Crystal, Space group, Case, Method, Remark, Result
adsorption system WO(N(CH3)2) on tungsten (110), -, -, rev-vdW-DF2, -, "shortest W_ads–W_surf distance 2.54 Å; shortest N-W distance (adsorbate N, surface W) 2.24 Å; shortest O-W distance (adsorbate O, surface W) 1.97 Å; intra-adsorbate W–N bond length 2.14 Å; intra-adsorbate C–N bond length 1.48 Å; intra-adsorbate W–O bond length 1.90 Å"
hexagonal La2O3, P-3m1, Pd interstitial (Pd_i), HSE06, a lower state may be missing; less sure for a partly filled d or f shell; r2SCAN misplaces the host's 4f levels; the host's gap may be too narrow; this method missed its lab check, (4+/2+) CTL above the VBM 1.00 eV; (4+/2+) CTL below the CBM 4.28 eV; (2+/+) CTL above the VBM 2.11 eV; (2+/+) CTL below the CBM 3.16 eV; (+/0) CTL above the VBM 2.59 eV; (+/0) CTL below the CBM 2.69 eV
aqueous Si–N cleavage of the Si(OH)3-NHSiH3 cluster model of SiN_x with water as the reactant and H3PO4 as the promoter, -, "3 extra explicit H2O, [etchant] = 1 M, associative pathway", PBE0-D3(BJ)/SMD//B3LYP-D4, this method missed its lab check; the change with temperature is unreliable; ωB97M-V's Si-N barriers are far below those from measured etch rates, common logarithm of the transition-state theory (TST) rate per bond per second in 1 molar etchant at 80 °C 5.1; common logarithm of the transition-state theory (TST) rate per bond per second in 1 molar etchant at 160 °C 4.5
β-Ga2O3, -, "substitutional W on the Ga site (WGa), Ga sublattice position coordinated by 6 O atoms, mean separation 2.00 Å, total spin magnetization 2 μB (charge state +1), 3 μB (charge state 0)", r2SCAN + one-dimensional multiphonon theory with HSE06 coupling, "one charge would lose its carrier to a band; from an extrapolated curve; other routes probably dominate; such values missed their lab check badly, and real capture can be far faster", "direct non-radiative multiphonon capture cross-section for electrons at 300 K, defect initially in charge state +1 4.9e-19 cm²"
"amorphous multicomponent oxide with In, Ga and Zn cations in a mole ratio of 2:2:1", -, "In atom (bonded to 6 O; 3.20 Å from the defect) at interstitial H (charge -1; as H on metal; nearest metals Zn at 1.9 Å, In at 1.9 Å, In at 2.1 Å, In at 3.2 Å and In at 3.3 Å)", LAK on r2SCAN geometries, "such values missed their lab check, which had only other elements; a learned potential made the glass; usually not the lowest form at this charge", nuclear quadrupole interaction constant C_Q(¹¹⁵In) -114 MHz
amorphous In-Ga-Zn oxide (In:Ga:Zn = 1:3:6), -, "O atom (neighbours Ga at 1.83 Å (which has 4 O), Zn at 1.94 Å (4 O), In at 2.18 Å (5 O)), defect-free, quenched sample 3, 1 eV broadening, energy scale calibrated to ZnO's measured peak", r2SCAN with half a core hole, not checked against measurements; a learned potential made the glass, O K-edge σ_abs at peak 1 of 2 1.01 Mb; X-ray absorption cross-section σ at the 2nd of 2 O K-edge peaks 1.31 Mb
F⁻ attack on a Si(OH)3-OSi(OH)F2 cluster representing SiO2 with Si–O bond rupture in aqueous medium, -, "3 extra explicit H2O, [etchant] = 1 M, associative pathway", ωB97M-V/SMD//B3LYP-D4, this method missed its lab check, "reactant-complex free energy at 25 °C, referenced to the free reactants -7.9 kJ/mol; activation free energy from the separated reactants to the first transition state (Si–F bond formation) at 25 °C 29.3 kJ/mol; ΔG(separated reactants → intermediate adduct) at 25 °C -2.1 kJ/mol; ΔG of TS2 vs. separated reactants (Si–O cleavage, 25 °C) 27.6 kJ/mol; Gibbs energy ΔG of the post-reactive complex relative to the reactants at infinite separation (25 °C) 4.3 kJ/mol"
gaseous Se(OH)(OEt), -, name: ethoxo(hydroxo)selenium, binary-encounter-Bethe (BEB) theory on Hartree-Fock orbitals with an ωB97M-V threshold, not checked against measurements, total electron ionization cross section at 10 eV 0.253 Å²; total electron ionization cross section at 12 eV 0.674 Å²; total electron ionization cross section at 15 eV 1.60 Å²; total electron ionization cross section at 20 eV 3.96 Å²; total electron ionization cross section at 30 eV 7.75 Å²; total electron ionization cross section at 50 eV 11.1 Å²
bare TiN(100), -, "WCl5 adsorbed, 1.16 nm² cell", rev-vdW-DF2//r2SCAN+rVV10, not checked against measurements, molecular ΔE_ads (negative for binding) -5.18 eV
As1 Ga1, F-43m, "intrinsic SF on (111), 3% out-of-plane compression, with work against the resulting constant stress counted in the energy, periodic array with 44 Å spacing", r²SCAN, not checked against measurements; a shift away from the gap comes only from the repetition, calculated bandgap narrowing 0.101 eV; ΔEv relative to the perfect crystal -0.009 eV; CBM shift relative to the perfect crystal -0.111 eV
"H2S adsorbed on a bare Si0.5Ge0.5(100) slab, p(2×2), dimers buckled", -, "undissociated, 0.82 molecules/nm²", RPBE-D3//r2SCAN+rVV10, "the same calculation in r2SCAN+rVV10 missed its lab check; one random arrangement of the alloy; at best metastable, as a reacted form is lower in r2SCAN+rVV10", Ead (negative values indicate attraction to the surface) -0.77 eV
gas-phase reaction Zr(NMe2)2(OiPr)2 → Zr(NMe2)(OiPr)2 + NMe2, -, -, PBE0-D3(BJ), -, reactant Zr-N distance to the leaving group 2.050 Å; summed Wiberg-Mayer bond order to the departing ligand 0.92; relaxed force constant of the dissociating bond 283 N/m; q_Bader(leaving ligand) in the reactant -0.61 e; electronic bond dissociation energy without fragment relaxation 383 kJ/mol
4H-SiC, P63mc, "vacancy of C next to a vacancy of Si, 4H polytype, charge -1, spin 1/2, on the quasi-cubic site of C and the quasi-cubic site of Si, about Cs symmetry, nucleus: C with 3 Si at 1.78 to 1.81 Å, 3.31 Å from the atom with the most spin, mean of 2 alike", HSE06, -, carbon-13 contact hyperfine coupling 24.3 MHz; dipolar ¹³C hyperfine coupling constant T (A∥ = a_iso + 2T) 8.41 MHz; Voronoi atomic spin population ρ 0.090 electrons; l = 0 projected spin population in the atom's PAW sphere 0.005 electrons; integrated p spin density inside the atomic PAW sphere 0.047 electrons
silyl-transfer reaction CuCl + SiH2Cl2 → Cu(SiHCl2) + HCl in the gas phase, -, -, transition-state theory with Eckart tunneling on ωB97M-V//ωB97X-D3(BJ), not checked against measurements, log10 k_HPL at 100 °C (k in cm³/molecule/s) -26.0; log10 k_HPL at 200 °C (k in cm³/molecule/s) -23.2; log10 k_HPL at 300 °C (k in cm³/molecule/s) -21.4; log10 k_HPL at 400 °C (k in cm³/molecule/s) -20.1
"amorphous multicomponent oxide with In, Ga and Zn cations in a mole ratio of 5:1:6", -, "mean spectrum of 8 random O atoms, defect-free quenched configuration #4, spectral broadening 1 eV, measured ZnO peak used as the energy calibration standard", LAK with a full core hole on r2SCAN geometries, not checked against measurements; a learned potential made the glass, O K-edge σ_abs at peak 1 of 2 0.85 Mb; X-ray absorption cross-section σ at the 2nd of 2 O K-edge peaks 0.86 Mb
wurtzite GaN, P63mc, "Ni interstitial (Ni_i), charge state +2, 2 unpaired electrons, free-carrier scattering neglected, defect concentration 1 × 10²⁰ cm⁻³, directionally averaged", PBEsol (partly with r2SCAN force constants) + T-matrix and Boltzmann transport, the same calculation in r2SCAN missed its lab check on dopants that give free carriers; the defect's scattering is probably a little low; leaves out scattering by the defect's spin or reorientation, κ_lat(200 K) 158 W/mK; κ_lat(400 K) 81.5 W/mK; κ_lat(600 K) 57.8 W/mK
corundum (Al2O3), -, "V_O, defect charge q = 0, orientation-averaged", PBEsol (partly with r2SCAN force constants) + T-matrix and Boltzmann transport, the same calculation in r2SCAN missed its lab check; a lower structure may have been missed; this charge state may not be the stable one, critical defect concentration for a 10% drop in κL at 300 K 9.6e+19 cm⁻³
a-InGaZnO4 (cooling rate 3 K/ps), -, "Ga atom (bonded to 5 O; 3.58 Å from the defect) at an O vacancy holding one H (charge -1; as H on metal; the missing O was bonded to 1 In, 1 Ga and 2 Zn; nearest metals Zn at 1.6 Å, Zn at 1.9 Å, Ga at 2.2 Å, In at 2.6 Å and Ga at 3.0 Å)", r²SCAN, "not checked against measurements; a learned potential made the glass; metals trap two of the electrons, and in HSE06 such forms are almost never as stable as charge +1; without the cell's charged background, about 0.2 eV higher per unit of positive charge; with the core hole its sign may differ", "initial-state ΔBE(Ga 1s) vs. the Ga mean in the defect-free film -0.21 eV; Ga 1s binding energy shift in the initial-state approximation, relative to the same atom without the defect 0.17 eV"
"aqueous conversion of [Zr(C6H5O7)(OH)(H2O)4] (square antiprismatic, singlet, ligand bound by 1 alcohol O and 2 carboxyl O, protonated at carboxyl O) to [Zr(C6H5O7)(OH)(H2O)3] (capped octahedral, singlet, ligand bound by 1 alcohol O and 2 carboxyl O, protonated at carboxyl O)", -, "balanced by liquid water; ligand, in any protonation state: citrate", PBE0-D3(BJ)/SMD//B3LYP-D4 with no outer waters, not checked against measurements, standard Gibbs energy change at 25 °C -13.9 kJ/mol
polar orthorhombic (Pca21) HfO2 with Ca on 3.12% of the cation sites and compensating vacancies on 1.56% of the O sites, -, "(111) film, -2% biaxial strain, one Hf31CaO63 SQS", HSE06 on r2SCAN+rVV10 geometries, not checked against measurements, calculated band-gap energy (counting any defect levels) 5.27 eV
Ga dangling bond with two As and one O back-bond near the Al2O3/Ga-terminated GaAs(001) interface, -, "0.8 Å into the GaAs from interface 1, the upper cation-terminated (001) face of GaAs against Al2O3, total charge +1, reaction: Ga-H + H on an anion → bare Ga + H2", HISS, one path at one site in one model; not checked against measurements, forward barrier height 0.86 eV; reverse activation energy 0.02 eV; total-energy change from initial to final state 0.83 eV
Ta(CH3)2NCl2* + H* → Ta(CH3)NCl2* + CH4* on the N-terminated ε-TaN(10-11) surface, -, -, optB88-vdW//rev-vdW-DF2, this method puts whole depositions too far uphill, "reaction energy relative to isolated adsorbed species, without coadsorbate interactions -0.19 eV"
Si2ON2, Cmc21, S on O's site, HSE06, -, "PL FWHM (300 K, electron capture, initial charge +1) 0.69 eV"
"SiGe:Bi (F-43m, N_Bi = 2.2×10²⁰ cm⁻³, 0.926% of Si sites)", -, "ordered alloy, periodically repeated neutral dopants, lattice constants fixed at the undoped r2SCAN values, no SOC", TASK on r2SCAN geometries, the same calculation in HSE06 missed its lab check; the Fermi level is uncertain, Fermi level position above the VBM 1.207 eV
N4 Si3, -, "PKA on the N sublattice, β-Si3N4, 182-atom supercell, T = 0 K, single 20.6 eV recoil event, site not on a 3-fold axis, coordinated by 3 Si, initial velocity ≈3° from [10-10] and 74° from the vector to a bonded atom, N lying 4.2 Å along and 0.2 Å off the recoil line", r²SCAN, not checked against measurements, trajectory's peak potential energy above that of the defect-free crystal 17.35 eV
Cu(111) with a 0.25 ML iodine adlayer, -, -, RPBE, the added element's arrangement is assumed, E_vac − EF 4.70 eV
"amorphous multicomponent oxide with In, Ga and Zn cations in a mole ratio of 5:1:3", -, "O atom (bonded to 2 In and 1 Zn; 3.05 Å from the defect) at interstitial H (charge -1; as a hydroxyl; nearest metals Zn at 2.6 Å, In at 2.8 Å, In at 2.9 Å, In at 3.1 Å and In at 3.1 Å)", HSE06 on r2SCAN geometries, "such values missed their lab check; a learned potential made the glass; metals trap two of the electrons, and in HSE06 such forms are almost never as stable as charge +1; includes a lasting rearrangement of the glass", ¹⁷O NMR quadrupolar coupling parameter C_Q 5.01 MHz
"gaseous tricarbonyl(1,3-cyclohexadiene)ruthenium (Ru(chd)(CO)3)", -, "C atom (bonded to H, 2 C and Ru; C-C 1.41 to 1.43 Å, C-Ru 2.19 Å; one of 2 alike), isolated-molecule calculation", RPBE ΔSCF on r2SCAN+rVV10 geometries, "its lab check passed, but lacked some of these elements", "C 1s ionization potential (IP, relative to vacuum, aligned to one experimental line) 290.78 eV; C 1s core-level shift with respect to C bound to 4 H atoms in gaseous CH4 -0.06 eV"
gaseous (bis(trimethylsilyl)amido)diethylindium (InEt2(hmds)), -, "C atom (bonded to 3 H and Si; C-Si 1.88 Å; one of 4 alike), isolated-molecule calculation", HSE06 ΔSCF on r2SCAN+rVV10 geometries, "its lab check passed, but lacked some of these elements", "C 1s ionization potential (IP, relative to vacuum, aligned to one experimental line) 289.28 eV; C 1s core-level shift with respect to C bound to 4 H atoms in gaseous CH4 -1.56 eV"
La/N co-doped SrTiO3 perovskite (1 La replacing Sr and 1 N replacing O per 4 f.u.), -, "zero-stress geometry in P1, lowest-energy atomic arrangement found, axes chosen so that apc ≤ bpc ≤ cpc", PBEsol, "not checked against measurements; the cell is polar, so this may be a frozen ferroelectric's response; omits the quantum motion that keeps real SrTiO3 non-polar; includes local shifts around the defects", formal-charge ionic polarization 10.2 μC/cm2
Ru, P63/mmc, "self-supporting film (orientation (0001), thickness 1.07 nm), 5 atomic planes, ordered array of 7.9 F adatoms per nm² on the upper surface, at 300 K, current flow in the [11-20] direction", RPBE on rescaled r2SCAN geometries, not checked against measurements, "conductance per unit width in the ballistic limit 19.3 G₀/nm; ballistic conductance per unit cross-sectional area 1.39 ×10¹⁵ S/m²; per-area ballistic conductance ratio (G/A)/(G/A)_bulk 0.967; conductivity ratio σ/σ_bulk assuming equal, constant relaxation times 0.709; ballistic conductance normalized to the clean-film value in the same crystallographic direction 0.798"
"amorphous multicomponent oxide with In, Ga and Zn cations in a mole ratio of 1:1:2", -, "O atom (neighbours Ga at 1.91 Å (which has 5 O), Zn at 1.92 Å (4 O), In at 2.09 Å (6 O), Zn at 2.43 Å (5 O)), defect-free quenched configuration #3, spectral broadening 1 eV, measured ZnO peak used as the energy calibration standard", r2SCAN with a full core hole, such values missed their lab check; a learned potential made the glass, oxygen K-edge XAS onset (0.25 Mb cross-section threshold) 532.01 eV; O K-edge XAS centroid (528–548 eV) 538.69 eV; O K-edge NEXAFS peak position (1st of 4) 533.6 eV; O K-edge absorption peak energy (2nd of 4 peaks) 535.9 eV; O K-edge absorption peak energy (3rd of 4 peaks) 539.1 eV; energy of the 4th of 4 peaks in the oxygen K-edge X-ray absorption spectrum 544.9 eV